{"compound": "orthorhombic Sn3TiO8", "space_group": "No. 71", "method": "DD-r²SCANH with spin-orbit coupling", "calculated band gap Eg [eV]": 4.56}